DFT results

compound  symmetry  case  functional  minimum optical phonon frequency ω_min at the Γ point (imaginary modes negative) [cm^-1]
tetragonal MgCd2S2Te  #119  -  DFT (PBEsol)  41.90
rocksalt ZnO  #225  +1% uniaxial strain along [001]  DFT (r2SCAN)  205.0
tetragonal SnZnAg2S4  #82  at 2 GPa  LC-ωPBE  35.19
TaNbN2  Pmm2  -  DFT (r2SCAN)  124.9